Simulation summary

## Zn at the Mo/TiN coincidence phase boundary, (110) plane of Mo against the N-terminated (111) plane of TiN, solute on the most open Mo site, one per 0.98 nm², 14:13 cell match, 0.8° rotation, TiN strain 0.2% and -2.7%
r²SCAN results
remark: not checked against measurements; an idealized interface, with no sites tried inside the TiN
solute segregation energy, referenced to a substitutional site in bulk Mo (negative values favour segregation): -0.19 eV

## zircon-type HfSiO₄, O-site vacancy neighboring La at the Hf position, charge -2, spin 1/2, about Cs symmetry, nucleus: O with 1 Si at 1.60 Å, 1 Hf at 2.06 Å and 1 La at 2.62 Å, 4.63 Å from the atom with the most spin
HSE06 results
site-projected net spin of p character (PAW sphere): 0.003 electrons

## lone Au ad-atom directly on MgO(100), with no layer in between
transition-state theory on HSE06//r2SCAN+rVV10 with r2SCAN+rVV10's prefactor results
remark: the same calculation in r2SCAN+rVV10 missed its lab check on barriers
k_hop per path along the easiest direction (T = 25 °C): 2.6e+06 s⁻¹
k_hop per path along the easiest direction (T = 100 °C): 3.1e+07 s⁻¹
k_hop per path along the easiest direction (T = 250 °C): 5.2e+08 s⁻¹
k_hop per path along the easiest direction (T = 400 °C): 2.5e+09 s⁻¹

## amorphous In-Zn-O with In:Zn = 1:5, Zn atom (with a share of the trapped electrons; neighbours O at 1.91 and 1.99 Å; nearest metal Zn at 2.43 Å; 1.3 Å from the defect) at an O vacancy (charge 0; the missing O was bonded to 1 In and 3 Zn; nearest metals Zn at 1.3 Å, Zn at 1.5 Å, Zn at 2.1 Å, In at 2.6 Å and In at 3.4 Å)
HSE06 on r2SCAN geometries results
remark: such values missed their lab check; a learned potential made the glass; includes a lasting rearrangement of the glass
⁶⁷Zn quadrupolar coupling constant C_Q: 46.2 MHz
η (EFG): 0.45

## monoclinic HfO₂, interstitial Cu atom neighboring Lu at the Hf position, charge -1, spin 1/2, about C1 symmetry, nucleus: Lu with 7 O at 2.20 to 2.31 Å and 1 Cu at 2.64 Å, part of the defect, 2.64 Å from the atom with the most spin
DD-PBE0 on HSE06 geometries results
remark: this charge is never the stable one
net spin within the atom's Voronoi cell: 0.001 electrons

## cluster of 5 tungsten atoms on a silanized, (101)-oriented α-cristobalite SiO₂ substrate with 2.4 trimethylsilyloxy and 2.4 OH groups per square nanometre
r2SCAN+rVV10 results
remark: a lower structure may have been missed; this method missed its lab check; reactions weren't searched for, so a lower one may exist
ΔE (surface-bond-breaking vs lowest-energy intact configuration): -4.25 eV

## amorphous In-Zn-O with In:Zn = 1:1, Zn atom (bonded to 4 O; 2.84 Å from the defect) at interstitial H (charge -1; as H on metal; nearest metals Zn at 1.6 Å, In at 2.0 Å, In at 2.7 Å, Zn at 2.7 Å and Zn at 2.8 Å)
r²SCAN results
remark: not checked against measurements; a learned potential made the glass; usually not the lowest form at this charge; includes a lasting rearrangement of the glass; without the cell's charged background, about 0.2 eV higher per unit of positive charge; with the core hole its sign may differ
Zn 1s binding energy shift in the initial-state approximation, relative to the Zn mean in the pristine film: 0.06 eV
Zn 1s BE shift (initial state only, same atom, defective minus pristine): -0.04 eV

## Ru-on-Ru(101̄5) thermal ALD (Ru(PhEt)(chd) → O₃), doses: 10 Pa for 2 s then 100 Pa for 10 s, with 5 s purges, PhEt: ethylbenzene, chd: 1,3-cyclohexadiene
a mean-field microkinetic model on RPBE//rev-vdW-DF2 (worse than guessing on published processes) results
remark: this model missed its lab check; every site acts as a step edge in the model; the precursor already loosens a ligand as it lands; the model has no sink for the precursor's carbon, so any that stays limits growth; saturation is unsure, as dense layers rebuild the surface; etching; that may be false, as this functional puts deposition too far uphill; the outcome rests on a by-product's vapour pressure, which is very unsure; etching may be this functional's error
net number of Ru atoms deposited per unit area per cycle at 400 °C: -21000 atoms/nm²

## the gas-phase protolysis BBr(OH)2 + H2O → B(OH)3 + HBr
PW6B95-D3(BJ)//ωB97X-D3(BJ) results
remark: the same calculation in ωB97M-V missed its lab check on activation energies
298 K activation enthalpy for the singlet channel measured from the separated-reactant asymptote: 30.7 kJ/mol

## (111) CdF₂, reaction Cd(py)* + 2 F* → Cd vacancy + CdF2(py)(g) (py = pyridine) at a top Cd atom (originally bonded to 7 F), 1.50 nm² surface cell
r2SCAN+rVV10 results
remark: not checked against measurements
desorption energy (E_des) of the etch product: 4.85 eV

## Ce-doped tetragonal Hf₀.₅Zr₀.₅O₂ (P42/nmc) with 12.5% of the cation sites substituted, in-plane cell vectors of the polar phase's (111) plane scaled by +2% biaxial strain, own orientation of lowest energy, one special quasi-random Hf₁₄Zr₁₄Ce₄O₆₄ cell
r2SCAN+rVV10 results
remark: the tetragonal cell is distorted, and is tetragonal only on average
mean net Bader charge of Ce: 2.42 e
mean net Bader charge of Zr: 2.69 e

## the reaction Rh(acac)(CO)2* → Rh(acac)(CO)* + CO* on Rh(111) precovered with 7.6 CO per nm², 1.57 nm² cell, acac: acetylacetonate
r2SCAN+rVV10//rev-vdW-DF2 results
remark: the same calculation in rev-vdW-DF2 missed its lab check on clean surfaces' barriers; the slab's lower magnetic state isn't used
activation energy from the adsorbed reactant: 0.30 eV
transition-state energy referenced to the vapor-phase reactant: -2.67 eV
ΔΔE_TS (covered − clean, each vs. gas phase): 1.05 eV

## MFM capacitor at V = 0 (film: Pca21 Hf₀.₅Zr₀.₅O₂ (001), both electrodes: TiN (111) with Ti termination), 8 cation planes thick, ordered alloy, rock-salt TiN strained to fit the film, abrupt single-domain model, polarization counted from cubic fluorite, with Hf in place of all the outermost cations at its top interface, at the top electrode
spin-polarized r2SCAN+rVV10 on geometries relaxed without spin results
remark: the same calculation in r2SCAN+rVV10 missed its lab check; includes any change in the interface's bonding
electron barrier with polarization pointing away from the electrode minus that with it pointing toward the electrode: -0.20 eV

## interstitial H near the interface of Si4O5N2 on Si(001), 0.0 Å into the amorphous Si4O5N2 from interface 1, bonded to 1 Si at charge +1, bonded to 1 Si at charge -1
HISS results
remark: one site in one model; includes a wider rearrangement of the stack; its rebonding leaves an atom further out short of a bond; not converged with the cell's size; the same calculation in HSE06 missed its lab check
effective correlation energy U for defect charge q = 0: 0.37 eV

## amorphous In-Ga-O with In:Ga = 1:5, Ga atom (neighbours O at 1.84, 1.89, 1.91 and 2.02 Å; nearest metal Ga at 3.15 Å; 5.85 Å from the defect) at an O vacancy holding one H (charge 0; as H on metal; the missing O was bonded to 1 In and 2 Ga; nearest metals Ga at 1.9 Å, In at 2.2 Å, Ga at 2.3 Å, Ga at 3.1 Å and Ga at 3.5 Å)
HSE06 on r2SCAN geometries results
remark: not checked against measurements; a learned potential made the glass; this method's Ga and In couplings were 30 to 70% too small in two measured radicals; the isotropic part lacks core polarization; this form is never the stable one in HSE06
isotropic average Tr(A)/3 of the ⁶⁹Ga hyperfine tensor: 93.0 MHz
principal value of A(⁶⁹Ga) with the smallest magnitude: 89.0 MHz
intermediate-magnitude principal value of the ⁶⁹Ga hyperfine tensor: 90.0 MHz
principal ⁶⁹Ga HFCC (largest in magnitude): 101 MHz

## bare NiSi(010), in the setting Pnma, whose b is the shortest axis, C atom (bonded to 3 H and Al) of intact adsorbed AlMe2(OiPr), coverage 0.44 per nm²
r2SCAN on r2SCAN+rVV10 geometries results
remark: the thin slab distorts; the surface is metastable, as it has a lower form; at best metastable, as a reacted form is lower
C Bader charge (ground state): -0.73 e
final-state partial charge on C from Bader analysis, including the charge of the core hole: -1.35 e
Bader electron gain ΔN of the adsorbate in response to core ionization (overestimates the transferred charge): 0.33

## Si(111), with one H on each top Si atom, etch step (*Si)SiI3 + I2(g) → *SiI + SiI4(g) (I2 breaking the last Si-Si back bond; once the site has reacted with 2 HI), 1.15 nm² cell
HSE06-D3(BJ)//r2SCAN+rVV10 results
remark: its k-points omit Γ, so the gap may be too wide
calculated thin-slab bandgap (before the etch step, surface states included): 1.82 eV
HOMO level of the slab before the etch step (E_vac = 0): -5.66 eV
lowest unoccupied level of the slab relative to the vacuum level before reaction: -3.83 eV

## amorphous In-Ga-Zn oxide (In:Ga:Zn = 3:2:1), O atom (bonded to 2 Ga and 1 Zn at 1.83 to 1.94 Å), defect-free, quenched sample 5
HSE06 on r2SCAN geometries results
remark: such values missed their lab check; a learned potential made the glass
¹⁷O quadrupolar coupling constant C_Q: 5.94 MHz

## Ge(111) with one Br on each top Ge atom, etch step (*Ge)3GeBr + H2O(g) → (*Ge)2GeBr(OH) + *GeH (H2O breaking the Ge-Ge back bond), 1.25 nm² surface cell
transition-state theory on HSE06-D3(BJ)//r2SCAN+rVV10 with a ωB97M-V cluster correction results
remark: r2SCAN+rVV10 missed its lab check on barriers
log10 of the rate of passing over the activation barrier in s⁻¹ per available site, gas reactant at 1 Torr, 25 °C: -42.9
log10 of the rate of passing over the activation barrier in s⁻¹ per available site, gas reactant at 1 Torr, 250 °C: -23.6
log10 of the rate of passing over the activation barrier in s⁻¹ per available site, gas reactant at 1 Torr, 600 °C: -13.2
log10 k_ads→TS (s⁻¹) at 25 °C, adsorbed state as reactant: -36.1

## F-43m CdTe host with arsenic incorporated at 6.25% of the tellurium lattice positions (9.0×10²⁰ cm⁻³), periodic doping, neutral charge state, lattice vectors held at pristine r2SCAN+rVV10 values, SOC off
HSE06 on r2SCAN geometries results
remark: this method missed its lab check
absorption-edge blueshift of the pristine host in the rigid-band approximation (RBA) at equivalent hole doping: 0.392 eV
rigid-band m*_opt of the dopant-free host at matched hole concentration: 0.616 m_e
unscreened plasma energy of the undoped host in the rigid-band approximation at the same hole concentration: 1.42 eV

## pristine (0001) facet of Co, ordered monolayer of the phosphonic acid C12H24F3O3P (R-PO(OH)2 → RPO3H* + ½ H2, R = 12,12,12-trifluorododecyl), grafting density 3.17 molecules/nm², 1 per simulation cell
r2SCAN+rVV10 on rev-vdW-DF2 geometries results
remark: not checked against measurements; uncertain by about 0.2 μB
ΔM_spin of the FM slab upon adsorption: 0.4 μB per molecule

## the reaction Si2H6* → 2 SiH3* on Co/Si-terminated CoSi(100) precovered with 0.6 iPr-dad per nm², 1.56 nm² cell, iPr-dad: 1,4-diisopropyl-1,4-diazabutadiene
optB88-vdW//rev-vdW-DF2 results
remark: the same calculation in rev-vdW-DF2 missed its lab check on clean surfaces' barriers; the clean surface's value is doubtful; the clean surface's cell may differ in width
ΔΔE_TS (covered − clean, each vs. gas phase): -0.08 eV

## a-InGaZnO (In:Ga:Zn = 5:1:6), O atom (neighbours Ga at 1.89 Å (which has 4 O), Zn at 2.01 Å (4 O), Zn at 2.15 Å (3 O), In at 2.21 Å (6 O); 2.66 Å from the defect) at interstitial H (charge -1; as H on metal; nearest metals Zn at 1.6 Å, Zn at 1.7 Å, In at 3.1 Å, In at 3.4 Å and Zn at 3.4 Å)
LAK on r2SCAN geometries results
remark: such values missed their lab check; a learned potential made the glass; usually not the lowest form at this charge; includes a lasting rearrangement of the glass; the sign means little, as η is near 1
¹⁷O quadrupolar coupling constant C_Q: -2.72 MHz
η (EFG): 1

## monoclinic ZrO₂, Ru at the Zr position, charge +1, spin 3/2, about C1 symmetry, nucleus: Zr with 7 O at 2.04 to 2.25 Å, 3.2 Å from the atom with the most spin
HSE06 results
remark: not checked against measurements; the sign means little, as η is near 1
CQ(⁹¹Zr): -19.3 MHz
quadrupole asymmetry parameter: 0.91

## amorphous In-Zn-O with In:Zn = 1:3, O atom (bonded to 4 Zn; 2.56 Å from the defect) at an O vacancy holding two H (charge 0; as two H on metals; the missing O was bonded to 1 In and 3 Zn; nearest metals In at 2.0 Å, Zn at 2.1 Å, Zn at 2.1 Å, Zn at 2.3 Å and In at 3.3 Å)
r²SCAN results
remark: such values missed their lab check; a learned potential made the glass
¹⁷O quadrupolar coupling constant C_Q: 2.32 MHz
η (EFG): 0.79

## amorphous Ga-Zn-O with Ga:Zn = 2:1, Zn atom (with a share of the trapped electrons; neighbours O at 2.02 and 2.14 Å; H at 1.75 Å; nearest metal Ga at 2.42 Å; 1.16 Å from the defect) at an O vacancy with one H 2.3 Å away (charge -1; as H on metal; the missing O was bonded to 2 Ga and 1 Zn; the metals nearest to the vacant site are Zn at 1.2 Å, Ga at 1.7 Å, Ga at 2.5 Å, Ga at 3.0 Å and Ga at 3.1 Å)
LAK ΔSCF on r2SCAN geometries results
remark: not checked against measurements; a learned potential made the glass; metals trap two of the electrons; without the cell's charged background, about 0.2 eV higher per unit of positive charge
EB(Zn 2p) − ⟨EB(Zn 2p, defect-free film)⟩: 0.30 eV

## amorphous In-Ga-Zn oxide (In:Ga:Zn = 3:1:1), O atom (neighbours Zn at 1.84 Å (which has 4 O), In at 2.01 Å (5 O), In at 2.06 Å (5 O); 2.86 Å from the defect) at an O vacancy holding one H (charge +1; as H on metal; the missing O was bonded to 2 In, 1 Ga and 1 Zn; nearest metals Ga at 1.8 Å, Zn at 2.3 Å, In at 2.6 Å, In at 2.9 Å and In at 3.1 Å)
HSE06 ΔSCF on r2SCAN geometries results
remark: not checked against measurements; a learned potential made the glass; without the cell's charged background, about 0.2 eV higher per unit of positive charge
EB(O 1s) − ⟨EB(O 1s, defect-free film)⟩: -0.12 eV

## Sn–O bond scission in Sn(OH)₃-OSn(OH)₃, a molecular model of SnO₂, via acidic hydrolysis with H₃O⁺ in water, microsolvated by 3 additional H2O, c(etchant) = 1 mol/L, bond hydrolysis
LC-ωPBE-D3(BJ)/SMD//B3LYP-D4 results
remark: this method missed its lab check; the change with temperature is unreliable; the metal has fewer neighbors than in many solids, so may react far more easily than its film; the metal may hold too few waters; ωB97M-V's barriers on metals are below measured ones; forms with a further bridge, which can be much lower, were left out
log10 k (Eyring, per bond, k in s⁻¹, 80 °C, 1 M etchant): 5.7
log10 k (Eyring, per bond, k in s⁻¹, 160 °C, 1 M etchant): 6.8

## pristine Cu₂O (111) facet, surface Cu atom (bonded to O, and to 2 C of the adsorbate; 0.4 Å below the adsorbate-free surface's top heavy atom) beside intact adsorbed Ru(EtCp)2, coverage 0.81 × 10¹⁴ cm⁻²
PBEsol ΔSCF on r2SCAN+rVV10 geometries results
remark: its lab check passed, but had no case like this; another termination may be more stable; the surface is metastable, as it has a lower form; less sure for a transition metal in a compound
Cu 2p3/2 relative binding energy (substrate line set to zero): 0.49 eV

## Si-terminated bare CoSi₂(111) surface (outermost trilayer Si-Co-Si), C atom (bonded to H, 2 C and Hf) of intact adsorbed HfCp(NMe2)3, coverage 0.91 × 10¹⁴ cm⁻²
r2SCAN ΔSCF on r2SCAN+rVV10 geometries results
remark: not checked against measurements; partly dissociated, with a bond stretched by over 18%
initial-state part of the C 1s shift (relative to C bonded to H, 2 C and Hf in gaseous HfCp(NMe2)3, after adding the adsorbate-free surface's work function): 0.81 eV

## amorphous In-Zn-O with In:Zn = 2:1, O atom (bonded to 4 In; 3.09 Å from the defect) at an O vacancy (charge +2; the missing O was bonded to 3 In and 1 Zn; nearest metals In at 2.3 Å, In at 2.3 Å, In at 2.6 Å, Zn at 2.7 Å and In at 3.3 Å)
LAK on r2SCAN geometries results
remark: such values missed their lab check; a learned potential made the glass; includes a lasting rearrangement of the glass
¹⁷O quadrupolar coupling constant C_Q: 2.24 MHz

## bare Au(111), etch step HCl(g) → Cl (on 3 Au) + H (on 1 Au) (HCl breaking its H-Cl bond), 1.16 nm² cell
r2SCAN+rVV10 results
Bader charge of the reacting Cl atom at the transition state: -0.43 e
Bader charge of the reacting H atom at the transition state: 0.14 e